We ran r2SCAN+rVV10 on Bi2AsS2 (C2/m) and found that its r2SCAN-BTE phonon thermal conductivity at 300 K, maximised over all directions is 3.49 W/(m K).
When SmBi2TiNbO9 (P2_1, monoclinic) is calculated with HSEsol, the density is 7.93 g/cm3 and the energy relative to competing phases is -9 meV atom⁻¹.
When In2Te2Se (Cc) is calculated with r²SCAN, the cell volume per atom is 35.3 Å³ per atom.
When zincblende MgSe is calculated with r2SCAN+rVV10, the r2SCAN-BTE phonon thermal conductivity at 300 K, maximised over all directions is 25.40 W/(m K) and the isotope effect P = κ_pure/κ_nat − 1 on the lattice thermal conductivity at 300 K in vdW-corrected r2SCAN is 10.0 %.
When Cu2MgIn2S5 (Cm) is calculated with r2SCAN with the gap of HSE06, with independent particles, the largest principal refractive index at 1310 nm is 2.63.
When PrAuCd (P-62m) is calculated with r²SCAN, the cell volume per atom is 24.5 Å³ per atom.
When NaCaYWO6 (P2_1, monoclinic) is calculated with r²SCAN, the density is 5.64 g/cm3, the energy relative to competing phases is 6 meV atom⁻¹ and the atomisation energy per atom is 6.21 eV per atom.
When BaCuAs (P6_3/mmc, hexagonal) is calculated with r²SCAN, the cell volume per atom is 25.1 Å³ per atom.
We ran strained cells' stresses (r2SCAN+rVV10) on CuZn2GaTe4 (I-42m, tetragonal) and found that its input longitudinal modulus for the AMSET calculation is 90 GPa.
When CdRh2S4 (Fd-3m, cubic) is calculated with r²SCAN, the cell volume per atom is 18.9 Å³ per atom.
When Rb2SiAs2 (Ibam, orthorhombic) is calculated with Boltzmann equation in r2SCAN, the fraction of the phonon thermal conductivity carried by interband tunneling at 300 K (r2SCAN BTE) is 7.96 %, the highest-to-lowest directional ratio of lattice thermal conductivity κl at 300 K obtained by solving the BTE with r2SCAN force constants is 3.70, the lowest principal lattice thermal conductivity at 300 K from the phonon Boltzmann equation with r2SCAN force constants is 0.67 W/(m K), the ⟨Γ/ω⟩ (phonon BTE, r2SCAN, 300 K) is 2.75 %, the average κL at 300 K (BTE, r2SCAN) is 1.32 W/(m K) and the r²SCAN κl,avg at T = 300 K and grain size d = 50 nm is 0.9 W/(m K).
We ran r²SCAN on high-pressure orthorhombic FeP4 and found that its r2SCAN phonon thermal conductivity in the a direction at 300 K from Boltzmann transport theory is 40.28 W/(m K), its component of the lattice thermal conductivity tensor along b at 300 K (DFT-r2SCAN, BTE) is 34.89 W/(m K), its c-axis κ_lat at 300 K from first-principles Boltzmann transport (r²SCAN) is 31.31 W/(m K), its phonon MFP at 50% of cumulative κL at 300 K from the Boltzmann transport equation with r2SCAN is 67.0 nm, its isotope-pure κph at T = 300 K, averaged over directions (BTE, r2SCAN) is 35.77 W/(m K) and its fractional four-phonon contribution to the inverse lifetime of heat-carrying phonons at 300 K from Boltzmann transport theory at the r2SCAN level is 3.7 %.
We ran r2SCAN+rVV10 on Na2ZnGeO4 (Pc, monoclinic) and found that its bulk modulus B0 is 79 GPa.
We ran AMSET without the carriers' screening of phonons (r2SCAN's bands fitted to HSE06's, with spin-orbit coupling) on Cs3Bi7Se12 (Cm) and found that its polar optical phonon (POP) fraction of intrinsic electron scattering at 600 K is 94 %, its AMSET n-type PF_best/PF_worst at 600 K and the optimal doping for the best axis is 102.1, its (S²σ)_max along the best-performing axis (n-type, T = 600 K, AMSET) is 5.5 μW/(cm K²), its AMSET n-type conductivity at 600 K for n = 10¹⁹ cm⁻³ is 33 S/cm and its electron mobility at n = 10¹⁹ cm⁻³ and 600 K (AMSET) is 21 cm2/V·s.
We ran linear response in r2SCAN on YCu4Si3 (P4/mmm, tetragonal) and found that its electron-phonon coupling strength from r²SCAN with any correction for spin-orbit interaction is 0.29.
We ran phonons at Γ and the response to a field (r2SCAN+rVV10) on CaSb2Te4 (R-3m, rhombohedral) and found that its static permittivity entered in the AMSET transport calculation is 52.3 and its effective polar phonon energy is 18 meV.
When clinopyroxene CaZnGe2O6 (C2/c) is calculated with r²SCAN, the formation energy is -2.15 eV per atom.
When Nd5AsTe4 (I4/mmm, tetragonal) is calculated with Meep, on r2SCAN+rVV10, the dense-line contrast of the mask is 94.2 % and the mask-induced best-focus difference between two pitches is 7.0 nm.
When In4SnO8 (C2/m, monoclinic) is calculated with HSE, the magnetic moment per atom is 0.00 Bohr magnetons per atom.
We ran HSEsol on ZnAlPSe (R3m, rhombohedral) (without spin polarization) and found that its formation energy is -0.77 eV per atom.
We ran r²SCAN on ZnIn2SeS3 (P1, triclinic) and found that its calculated band gap is 1.83 eV.
We ran GGA-PBEsol on TiVN2 (R-3m, rhombohedral) and found that its cell volume per atom is 8.8 Å³ per atom.
When Ca2NbO4 (Pbam) is calculated with r²SCAN, the maximum local magnetic moment is 0.41 μ_B, the saturation magnetisation μ_0M_s is 0.00 T and the lowest energy among non-FM spin configurations, referenced to FM is -30 meV per magnetic atom.
We ran r²SCAN on MgRhIn4 (I4/mcm) and found that its cell volume per atom is 21.6 Å³ per atom.